DFT results

Task: estimate the r²SCAN+rVV10+SOC result for Ba8Pt3Pd2(110) (space group C2/m) (22.9-Å-thick slab).
Answer: density of states within about 0.2 eV of the Fermi level 0.502 states/eV per atom

Q: What does r2SCAN give for Ga substituting for Ge in BeGeSb2 (space group I-42d) (1 in 10)?
A: The lattice constant a is 5.867 Å, the lattice constant c is 11.77 Å, the mean distance from the doped site to its 4 nearest neighbours is 2.633 Å and the change in volume per atom is -0.201 %.

Q: What does r2SCAN give for As-site Si (site 1 of 2) in In8N3As5 (space group I-4m2) (1 in every 10 substituted)?
A: The lattice constant a is 8.017 Å, the lattice constant c is 11.45 Å, the mean distance from the doped site to its 4 nearest neighbours is 2.579 Å and the change in volume per atom is -0.200 %.

Task: estimate the optPBE-vdW result for ErZn2 (space group Imma).
Answer: net magnetic moment 0.86 μB/atom

Q: What does r2SCAN give for Ru2PtGa4 (space group I4/mmm)?
A: The lattice constant a is 5.943 Å and the lattice constant c is 6.029 Å.

Task: estimate the MACE-MPA-0 (machine-learned potential) result for In substituting for Ag (site 4 of 5) in Ag5Al3 (space group R3m) (1 in 20).
Answer: substitution energy 0.17 eV

Q: What does PBEsol give for a neutral vacant Sn site (4-fold site) in Ba2Pd4AuSn3 (space group P-4m2) (40-atom simulation cell, with respect to the elemental phases) (remark: doubtful: it relaxed to a cell whose proportions differ from the given one's by over 8%)?
A: The formation energy is 1.89 eV.

Q: What does PBEsol give for Ta2W2Mo (space group R-3m)?
A: The volume is 16.3 Å³/atom.

Q: What does rev-vdW-DF2 give for a neutral Pb vacancy (site 4 of 4) in Pb4Sn3S6Se (space group Cm) (42-atom cell, from the pure elements) (remark: doubtful: it includes the strain energy of another functional's geometry)?
A: The formation energy is 1.55 eV.

Q: What does r2SCAN give for Ge-site Pb in Sc2GeTe4 (space group C2/m) (1 in every 5 substituted)?
A: The substitution energy is -0.87 eV.

Task: estimate the PBEsol result for La4N2O(11-20) (space group R-3m) (5.4-Å-thick slab).
Answer: work function 2.47 eV

Task: estimate the r2SCAN result for a neutral Pd vacancy (12-fold site) in Sr2Pd5P2 (space group P4/mmm) (36-atom cell).
Answer: largest shift of a host atom 0.236 Å